First-principles data

Task: estimate the r²SCAN-D4//PBE0-D3(BJ) result for the gas-phase reaction [InEt]2 → 2 InEt.
Answer: dissociation enthalpy ΔH at 298 K 56.2 kJ/mol

Task: estimate the ωB97M-V//PBE0-D3(BJ) result for the gas-phase reaction [Zn(NEtMe)2]2 → 2 Zn(NEtMe)2 (remark: not checked against measurements).
Answer: dissociation enthalpy ΔH at 298 K 164.8 kJ/mol, free energy change ΔG for the reaction at 298 K, 1 bar 97 kJ/mol, free energy change ΔG for the reaction at 500 K, 1 bar 51 kJ/mol and free energy change ΔG for the reaction at 700 K, 1 bar 7 kJ/mol

Q: What does ωB97M(2)//PBE0-D3(BJ) give for the gas-phase reaction [Pb(NEtMe)2]2 → 2 Pb(NEtMe)2 (remark: not checked against measurements)?
A: The dissociation enthalpy ΔH at 298 K is 140.6 kJ/mol.

Task: estimate the PBE0-D3(BJ) result for the gas-phase reaction [YMe3]2 → 2 YMe3 (remark: not checked against measurements).
Answer: dissociation enthalpy ΔH at 298 K 223.6 kJ/mol and ΔrS(298 K, 1 bar) 200 J/(mol K)

Task: estimate the r²SCAN-D4//PBE0-D3(BJ) result for the gas-phase reaction [La(NCO)3]2 → 2 La(NCO)3 (remark: not checked against measurements; the dimer is a loose pair).
Answer: dissociation enthalpy ΔH at 298 K 254.4 kJ/mol

Task: estimate the r²SCAN-D4//PBE0-D3(BJ) result for the gas-phase reaction [Au(Me-amd)]2 → 2 Au(Me-amd) (Me-amd: N,N'-dimethylacetamidinato) (remark: not checked against measurements).
Answer: dissociation enthalpy ΔH at 298 K 466.7 kJ/mol

Q: What does rev-vdW-DF2//PBE0-D3(BJ) give for the gas-phase reaction W2O4Cl4 → 2 WO2Cl2 (remark: not checked against measurements)?
A: The ΔH_diss at 298 K is 53.1 kJ/mol.

Q: What does ωB97M(2)//PBE0-D3(BJ) give for the gas-phase reaction [Mo(OMe)4]2 → 2 Mo(OMe)4 (remark: not checked against measurements; a ground state's spin is unsure)?
A: The dissociation enthalpy ΔH at 298 K is 172.8 kJ/mol.

Task: estimate the rev-vdW-DF2//PBE0-D3(BJ) result for the gas-phase reaction Sc2(N(CH3)2)6 → 2 Sc(N(CH3)2)3 (remark: not checked against measurements).
Answer: ΔH_diss at 298 K 228.4 kJ/mol

Task: estimate the PBE0-D3(BJ) result for the gas-phase reaction [Nb(OH)5]2 → 2 Nb(OH)5 (remark: not checked against measurements).
Answer: dissociation enthalpy ΔH at 298 K 127.5 kJ/mol and ΔrS(298 K, 1 bar) 241 J/(mol K)

Task: estimate the CCSD(T)//PBE0-D3(BJ) result for the gas-phase reaction [AlMe2(SMe)]2 → 2 AlMe2(SMe) (remark: not checked against measurements).
Answer: dissociation enthalpy ΔH at 298 K 177.9 kJ/mol

Q: What does ωB97M(2)//PBE0-D3(BJ) give for the gas-phase reaction [GaCl2(NMe2)]2 → 2 GaCl2(NMe2) (remark: not checked against measurements)?
A: The dissociation enthalpy ΔH at 298 K is 244.1 kJ/mol.

Task: estimate the r²SCAN-D4//PBE0-D3(BJ) result for the gas-phase reaction [Hf(OH)4]2 → 2 Hf(OH)4 (remark: not checked against measurements).
Answer: dissociation enthalpy ΔH at 298 K 143.5 kJ/mol

Q: What does PBE0-D3(BJ) give for the gas-phase reaction [Y(OMe)3]2 → 2 Y(OMe)3 (remark: not checked against measurements)?
A: The dissociation enthalpy ΔH at 298 K is 245.3 kJ/mol and the ΔrS(298 K, 1 bar) is 225 J/(mol K).

Q: What does r²SCAN-D4//PBE0-D3(BJ) give for the gas-phase reaction [BMeCl2]2 → 2 BMeCl2 (remark: not checked against measurements; the dimer is a loose pair)?
A: The dissociation enthalpy ΔH at 298 K is 10.7 kJ/mol.

Task: estimate the r²SCAN-D4//PBE0-D3(BJ) result for the gas-phase reaction [Mg(OtBu)2]2 → 2 Mg(OtBu)2 (remark: not checked against measurements).
Answer: dissociation enthalpy ΔH at 298 K 303.0 kJ/mol

Q: What does optB88-vdW//PBE0-D3(BJ) give for the gas-phase reaction Al2H2(CH3)4 → 2 AlH(CH3)2 (remark: not checked against measurements)?
A: The ΔH_diss at 298 K is 138.8 kJ/mol.

Task: estimate the ωB97M(2)//PBE0-D3(BJ) result for the gas-phase reaction [GaHMe2]2 → 2 GaHMe2 (remark: not checked against measurements).
Answer: dissociation enthalpy ΔH at 298 K 98.6 kJ/mol

Task: estimate the ωB97M-V//PBE0-D3(BJ) result for the gas-phase reaction [Al(SH)3]2 → 2 Al(SH)3 (remark: not checked against measurements).
Answer: dissociation enthalpy ΔH at 298 K 139.1 kJ/mol, free energy change ΔG for the reaction at 298 K, 1 bar 85 kJ/mol, free energy change ΔG for the reaction at 500 K, 1 bar 46 kJ/mol and free energy change ΔG for the reaction at 700 K, 1 bar 8 kJ/mol

Task: estimate the PBE0-D3(BJ) result for the gas-phase reaction [ZnEtCl]2 → 2 ZnEtCl (remark: not checked against measurements).
Answer: dissociation enthalpy ΔH at 298 K 69.7 kJ/mol and ΔrS(298 K, 1 bar) 159 J/(mol K)

Task: estimate the ωB97M(2)//PBE0-D3(BJ) result for the gas-phase reaction [ZnMe(vinyl)]2 → 2 ZnMe(vinyl) (remark: not checked against measurements; the dimer is a loose pair).
Answer: dissociation enthalpy ΔH at 298 K 32.0 kJ/mol

Q: What does CCSD(T)//PBE0-D3(BJ) give for the gas-phase reaction [InH2Cl]2 → 2 InH2Cl (remark: not checked against measurements)?
A: The dissociation enthalpy ΔH at 298 K is 132.0 kJ/mol.

Q: What does ωB97M(2)//PBE0-D3(BJ) give for the gas-phase reaction [B(NH2)3]2 → 2 B(NH2)3 (remark: not checked against measurements; the dimer is a loose pair)?
A: The dissociation enthalpy ΔH at 298 K is 14.2 kJ/mol.

Task: estimate the r²SCAN+rVV10//PBE0-D3(BJ) result for the gas-phase reaction Zr2Cl8 → 2 ZrCl4 (remark: not checked against measurements).
Answer: ΔH_diss at 298 K 40.0 kJ/mol